DFT results

Crystal	Symmetry	Theory	V/N [Å³ per atom]
CdSiPBi	I212121	LDA	25.7